Simulation summary

bare C54-TiSi2(001), surface Ti atom (bonded to 8 Si, and to F of the adsorbate; level with the adsorbate-free surface's top heavy atom; one of 3 alike) beside intact adsorbed hexafluorobutadiene, coverage 0.64 per nm² by RPBE ΔSCF on r2SCAN+rVV10 geometries (remark: its lab check passed, but had no case like this; the thin slab distorts; the surface is metastable, as it has a lower form; its calibration, in a metal, may not carry over; at best metastable, as a reacted form is lower) → Ti 2p3/2 core-level binding energy relative to EF (calibrated against one experimental peak) 453.90 eV
clean TiN(100) slab, surface Ti atom (bonded to 5 N, and to N of the adsorbate; level with the adsorbate-free surface's top heavy atom; one of 2 alike) beside the adsorbed product of the step SiMe2(NMe2)2 → SiMe2(NMe2)* + NMe2*, coverage 0.86 per nm² by r2SCAN ΔSCF on r2SCAN+rVV10 geometries (remark: its lab check passed, but had no case like this; its calibration, in a metal, may not carry over; the product may have lower forms) → Ti 2p3/2 core-level binding energy relative to EF (calibrated against one experimental peak) 454.99 eV